| Compound | Symmetry | System | Theory | Remark | Work function φ [eV] |
|---|---|---|---|---|---|
| (1 0 0) Ti2Pt surface | I4/mmm | 7.8 Å film | MS-PBEl | - | 3.59 |
| (0 0 1) AgCuF3 surface | Pnma | 11.0 Å film | AM05 | doubtful | 6.26 |